First-principles data

| Crystal | Space group | Theory | ΔHf [eV/atom] |
|---|---|---|---|
| LaZnAl3 | I4mm | r2SCAN meta-GGA | -0.5 |